1. LaAuAgGe2 [I-4m2, no. 119]: PBEsol density of states within about 0.2 eV of the Fermi level 0.270 states/eV per atom, shear modulus (Hill average) 46.16 GPa, Young's modulus (Hill average) 120.0 GPa, elastic constant C11 157.9 GPa, elastic constant C12 52.52 GPa, elastic constant C13 81.45 GPa
2. FeB [P-6m2, no. 187], +2.25% biaxial strain parallel to (11-20): WC density of states within about 0.2 eV of the Fermi level 0.476 states/eV per atom, mean Fermi velocity 3.396 10⁵ m/s
3. CdLaZnIn2 [I4mm, no. 107]: PBEsol density of states within about 0.2 eV of the Fermi level 0.270 states/eV per atom, shear modulus (Hill average) 36.45 GPa, Young's modulus (Hill average) 92.50 GPa, elastic constant C11 103.2 GPa, elastic constant C12 41.28 GPa, elastic constant C13 51.21 GPa
4. gamma-TiAl [P4/mmm, no. 123]: optB88-vdW density of states within about 0.2 eV of the Fermi level 0.922 states/eV per atom, mean Fermi velocity 3.580 10⁵ m/s
5. Sc2NiTl [P4/mmm, no. 123]: PBEsol density of states within about 0.2 eV of the Fermi level 0.624 states/eV per atom, mean Fermi velocity 4.541 10⁵ m/s, shear modulus (Hill average) 43.11 GPa, Young's modulus (Hill average) 111.8 GPa, elastic constant C11 158.8 GPa, elastic constant C12 50.04 GPa
6. Co2NiAl [P4/mmm, no. 123], P = 6 GPa: PBEsol density of states within about 0.2 eV of the Fermi level 1.215 states/eV per atom, mean Fermi velocity 1.888 10⁵ m/s, spin polarisation near the Fermi level -68.33 %, largest spin moment on one atom 1.277 μB
7. PbSi2CGe2 [P3m1]: mBEEF density of states within about 0.2 eV of the Fermi level 0.039 states/eV per atom
8. TaW2B6 [R-3m, no. 166], uniaxial strain ε = -0.5% along [11-20]: LDA density of states within about 0.2 eV of the Fermi level 0.305 states/eV per atom
9. TiNi2In [Fm-3m, no. 225]: OFR2 density of states within about 0.2 eV of the Fermi level 0.850 states/eV per atom, mean Fermi velocity 2.891 10⁵ m/s
10. LiNi2P2 [I4/mmm], +4.5% biaxial strain in the (001) plane: HSE06 density of states within about 0.2 eV of the Fermi level 0.364 states/eV per atom, energy relative to the unstrained cell 28.90 meV/atom, mean in-plane stress, positive in tension 7.047 GPa
11. HfNiZn2 [F-43m, no. 216], lattice parameters set to HfPdZn2 values: r2SCAN density of states within about 0.2 eV of the Fermi level 0.464 states/eV per atom, mean Fermi velocity 4.128 10⁵ m/s, largest spin moment on one atom 0.000 μB
12. Si4C3Ge [P-43m]: r2SCAN+D3(BJ) (remark: doubtful: the k-mesh, or the interpolation on it, may be too coarse) density of states within about 0.2 eV of the Fermi level 0.109 states/eV per atom
13. Ga2Al2N3As [P3m1, no. 156], (0001) plane strained biaxially by +3%, remaining dimensions unchanged: PBEsol density of states within about 0.2 eV of the Fermi level 0.129 states/eV per atom, energy relative to the unstrained cell 21.40 meV/atom, mean in-plane stress, positive in tension 7.939 GPa
14. CrFeCoSi [F-43m, no. 216]: optB86b-vdW (remark: doubtful) density of states within about 0.2 eV of the Fermi level 1.063 states/eV per atom, mean Fermi velocity 1.589 10⁵ m/s, spin polarisation near the Fermi level 6.95 %, largest spin moment on one atom 2.185 μB
15. TiMoGeSi3 [C2, no. 5]: AM05 density of states within about 0.2 eV of the Fermi level 0.397 states/eV per atom
16. rock-salt TiC [Fm-3m, no. 225], uniaxially strained by +1.5% along [110], zero transverse strain: HSE06 density of states within about 0.2 eV of the Fermi level 0.098 states/eV per atom, energy relative to the unstrained cell 3.614 meV/atom, uniaxial stress, positive in tension 7.844 GPa
17. Hf3Zn2In [P4/mmm, no. 123], uniaxial strain ε = +1% along [001]: PBEsol density of states within about 0.2 eV of the Fermi level 0.728 states/eV per atom, energy relative to the unstrained cell 0.470 meV/atom, uniaxial stress, positive in tension 1.094 GPa
18. NbVN2 [P3m1, no. 156]: PBEsol density of states within about 0.2 eV of the Fermi level 0.527 states/eV per atom, mean Fermi velocity 2.751 10⁵ m/s, shear modulus (Hill average) 40.55 GPa, Young's modulus (Hill average) 115.3 GPa, elastic constant C11 270.3 GPa, elastic constant C12 207.5 GPa
19. Mg2La3Ag [P4/mmm, no. 123]: MS0 density of states within about 0.2 eV of the Fermi level 0.892 states/eV per atom
20. VNiC [P-62m, no. 189], lattice parameters set to TiNiC values: LDA density of states within about 0.2 eV of the Fermi level 0.976 states/eV per atom, largest spin moment on one atom 0.000 μB
21. MgAg2In [Fm-3m, no. 225]: PBEsol density of states within about 0.2 eV of the Fermi level 0.206 states/eV per atom, mean Fermi velocity 14.09 10⁵ m/s, Drude plasma energy (mean over directions) 7.652 eV, resistivity times mean free path, ρλ (mean over directions) 11.81 10⁻¹⁶ Ω m²
22. ZrIr2SSe5 [Cm], at 4.5 GPa: r2SCAN+rVV10 density of states within about 0.2 eV of the Fermi level 0.454 states/eV per atom
23. 2H-Ag, +1.5% shear deformation between [11-20] and [0001]: HSE06 density of states within about 0.2 eV of the Fermi level 0.251 states/eV per atom, mean Fermi velocity 14.53 10⁵ m/s, energy relative to the unstrained cell 0.057 meV/atom, shear stress 0.231 GPa
24. TaNbWAg3 [Pm, no. 6]: r2SCAN density of states within about 0.2 eV of the Fermi level 0.794 states/eV per atom, Drude plasma energy (mean over directions) 5.851 eV, resistivity times mean free path, ρλ (mean over directions) 8.075 10⁻¹⁶ Ω m²
25. Ta3Mo [Fm-3m]: r2SCAN density of states within about 0.2 eV of the Fermi level 1.039 states/eV per atom, mean Fermi velocity 6.157 10⁵ m/s, Drude plasma energy (mean over directions) 8.367 eV, resistivity times mean free path, ρλ (mean over directions) 4.987 10⁻¹⁶ Ω m²
26. VCo3Al2 [P4/mmm]: r2SCAN density of states within about 0.2 eV of the Fermi level 0.580 states/eV per atom, spin polarisation near the Fermi level 76.45 %, largest spin moment on one atom 1.034 μB
27. NbNi2 [P6/mmm], on the lattice of MoNi2: LDA density of states within about 0.2 eV of the Fermi level 1.184 states/eV per atom, mean Fermi velocity 3.570 10⁵ m/s, largest spin moment on one atom 0.000 μB
28. Ag3AuSe2 [R32], +2% uniaxial strain along [11-20]: optB86b-vdW density of states within about 0.2 eV of the Fermi level 0.067 states/eV per atom
29. orthorhombic NiGe [Pnma], -0.8% biaxial strain in the (010) plane: vdW-DF2 density of states within about 0.2 eV of the Fermi level 0.326 states/eV per atom
30. LaYInZn [F-43m]: rev-vdW-DF2 density of states within about 0.2 eV of the Fermi level 0.884 states/eV per atom, mean Fermi velocity 2.590 10⁵ m/s
31. SrAuGe3 [I4mm, no. 107], lattice parameters set to SrAuSn3 values: HISS+SOC density of states within about 0.2 eV of the Fermi level 0.327 states/eV per atom
32. 1T-ZrTe2, uniaxial strain ε = +4.5% along [1-100]: r2SCAN+D3(BJ) density of states within about 0.2 eV of the Fermi level 0.186 states/eV per atom, mean Fermi velocity 3.488 10⁵ m/s, energy relative to the unstrained cell 12.75 meV/atom, uniaxial stress, positive in tension 2.982 GPa